First-principles data

With LAK with a full core hole on r2SCAN geometries, we obtain for an O atom (of a hydroxyl; neighbours Ga at 1.86 Å (which has 4 O), Zn at 2.02 Å (5 O); H at 0.969 Å; 0.97 Å from the defect) at interstitial H (charge +1; as a hydroxyl; nearest metals Ga at 2.3 Å, Zn at 2.5 Å, Ga at 2.5 Å, Ga at 2.5 Å and Zn at 2.8 Å) in amorphous In-Ga-Zn-O (In:Ga:Zn = 1:4:1) (remark: such values missed their lab check; a learned potential made the glass) an O K-edge XAS onset shift vs. the same atom in the defect-free structure of 1.69 eV and a shift of the intensity-weighted mean energy of the O K-edge absorption vs. the same atom with the defect absent of 0.48 eV.
With r2SCAN with half a core hole, we obtain for an O atom (neighbours Zn at 1.96 Å (which has 3 O), Ga at 2.03 Å (3 O), In at 2.13 Å (5 O), Zn at 2.19 Å (4 O); 2.96 Å from the defect) at an O vacancy (charge 0; the missing O was bonded to 2 In, 1 Ga and 1 Zn; nearest metals Ga at 1.6 Å, In at 1.9 Å, Zn at 2.3 Å, In at 2.7 Å and Ga at 3.0 Å) in amorphous In-Ga-Zn oxide (In:Ga:Zn = 1:1:2) (remark: such values missed their lab check; a learned potential made the glass; includes a lasting rearrangement of the glass) an O K-edge XAS onset shift vs. the same atom in the defect-free structure of -0.49 eV and a shift of the intensity-weighted mean energy of the O K-edge absorption vs. the same atom with the defect absent of -0.48 eV.
With r2SCAN with a full core hole, we obtain for an O atom (neighbours Ga at 1.82 Å (which has 4 O), Ga at 1.85 Å (4 O), In at 2.15 Å (5 O); 3.75 Å from the defect) at an O vacancy (charge +2; the missing O was bonded to 1 In, 1 Ga and 2 Zn; nearest metals Zn at 1.9 Å, Ga at 2.2 Å, In at 2.6 Å, Zn at 2.7 Å and Zn at 3.0 Å) in InGaZnO4 (amorphous, low density, 4.75 g/cm³) (remark: such values missed their lab check; a learned potential made the glass; includes a lasting rearrangement of the glass) an O K-edge XAS onset shift vs. the same atom in the defect-free structure of -0.63 eV and a shift of the intensity-weighted mean energy of the O K-edge absorption vs. the same atom with the defect absent of 0.42 eV.
With LAK with a full core hole on r2SCAN geometries, we obtain for an O atom (neighbours Zn at 1.94 Å (which has 4 O), Zn at 2.03 Å (3 O), In at 2.11 Å (5 O), Zn at 2.22 Å (5 O); 3.25 Å from the defect) at an O vacancy (charge 0; the missing O was bonded to 3 In and 2 Zn; nearest metals Zn at 1.6 Å, In at 1.9 Å, In at 2.4 Å, Zn at 2.4 Å and In at 2.7 Å) in amorphous oxide of In and Zn in the atomic ratio 1:2 (remark: such values missed their lab check; a learned potential made the glass; includes a lasting rearrangement of the glass) an O K-edge XAS onset shift vs. the same atom in the defect-free structure of -0.76 eV and a shift of the intensity-weighted mean energy of the O K-edge absorption vs. the same atom with the defect absent of 0.19 eV.